thallium pentaphosphide (TlP5) [Pmc21, orthorhombic] | r2SCAN+SOC (remark: The undoped crystal's own electrons and holes change the coefficient by 10 μV/K or more up to 10¹⁸ per cm³ at 900 K, and the second set's often at heavier doping and lower temperature too. Those values hang on the gap, and on giving electrons and holes the same relaxation time. r2SCAN usually makes a gap too narrow. HSE06 gives these bands a gap of 1.67 eV) | carrier concentration n = p in the undoped material at 600 K: 5e+14 cm^-3
Sc2O2Se [P63/mmc] | HSE06+SOC | carrier concentration n = p in the undoped material at 900 K: 2.9e+14 cm^-3
Ba2OTe [P4/nmm, tetragonal] | r2SCAN+SOC | carrier concentration n = p in the undoped material at 900 K: 3.6e+14 cm^-3
Sr3Ag2Sc2O5S2 [I4/mmm, tetragonal] | r2SCAN+SOC | carrier concentration n = p in the undoped material at 900 K: 1.2e+15 cm^-3
SrYCuTe2S [Cmcm, orthorhombic] | r2SCAN+SOC (remark: The undoped crystal's own electrons and holes change the coefficient by 10 μV/K or more up to 10¹⁸ per cm³ at 900 K, and the second set's often at heavier doping and lower temperature too. Those values hang on the gap, and on giving electrons and holes the same relaxation time. r2SCAN usually makes a gap too narrow. HSE06 gives these bands a gap of 1.04 eV) | carrier concentration n = p in the undoped material at 300 K: 1.2e+13 cm^-3
As2Te2S [R-3m, rhombohedral] | r2SCAN+SOC (remark: The undoped crystal's own electrons and holes change the coefficient by 10 μV/K or more up to 10¹⁸ per cm³ at 600 K and up to 10¹⁹ at 900 K, and the second set's often at heavier doping and lower temperature too. Those values hang on the gap, and on giving electrons and holes the same relaxation time. r2SCAN usually makes a gap too narrow. HSE06 gives these bands a gap of 0.81 eV) | carrier concentration n = p in the undoped material at 300 K: 1e+14 cm^-3
La4TiO4Se4 [C2/m, monoclinic] | HSE06+SOC | carrier concentration n = p in the undoped material at 600 K: 3.4e+14 cm^-3
orthorhombic ruthenium sesquisilicide | r2SCAN+SOC (remark: The undoped crystal's own electrons and holes change the coefficient by 10 μV/K or more up to 10¹⁸ per cm³ at 900 K, and the second set's often at heavier doping and lower temperature too. Those values hang on the gap, and on giving electrons and holes the same relaxation time. HSE06 gives these bands a gap of 1.08 eV) | carrier concentration n = p in the undoped material at 300 K: 5.4e+13 cm^-3
hafnium titanium sulfide (Hf2TiS6) [C2/m, monoclinic] | r2SCAN+SOC (remark: The undoped crystal's own electrons and holes change the coefficient by 10 μV/K or more up to 10¹⁸ per cm³ at 600 K and up to 10¹⁹ at 900 K, and the second set's often at heavier doping and lower temperature too. Those values hang on the gap, and on giving electrons and holes the same relaxation time. r2SCAN usually makes a gap too narrow. HSE06 gives these bands a gap of 1.28 eV) | carrier concentration n = p in the undoped material at 300 K: 1.2e+14 cm^-3
zinc tantalum oxide (ZnTaO3) [P-1, triclinic] | r2SCAN+SOC | carrier concentration n = p in the undoped material at 900 K: 4.1e+14 cm^-3
lead zirconium sulfide (PbZrS3) [Pnma, orthorhombic] | HSE06+SOC | carrier concentration n = p in the undoped material at 900 K: 1e+15 cm^-3
Cu2CdSnSe2S2 [Fmm2, orthorhombic] | HSE06+SOC | carrier concentration n = p in the undoped material at 600 K: 5.9e+15 cm^-3 | carrier concentration n = p in the undoped material at 900 K: 1.9e+17 cm^-3